First-principles data

| crystal | symmetry | system | functional | share of the lattice thermal conductivity that is tunnelling between modes at 300 K by the Boltzmann equation in r2SCAN, with one element's mass changed [%] | share of the heat-carrying phonons' scattering that is by four-phonon collisions at 300 K by the Boltzmann equation in r2SCAN, with one element's mass changed [%] | free path beyond which half of the heat is carried at 300 K by the Boltzmann equation in r2SCAN, with one element's mass changed [nm] | lattice thermal conductivity along a at 300 K by the Boltzmann equation in r2SCAN, with one element's mass changed [W/(m K)] | lattice thermal conductivity along b at 300 K by the Boltzmann equation in r2SCAN, with one element's mass changed [W/(m K)] | lattice thermal conductivity along c at 300 K by the Boltzmann equation in r2SCAN, with one element's mass changed [W/(m K)] |
|---|---|---|---|---|---|---|---|---|---|
| ordered Hg<sub>0.5</sub>Cd<sub>0.5</sub>Te | P-4m2 | temperature: 300, mass of: Hg, mass: 112.4 | Boltzmann equation in r²SCAN+rVV10, with Hg's mass set to 112.4 | 7.19 | 44.7 | 15.3 | 1.23 | 1.23 | 1.18 |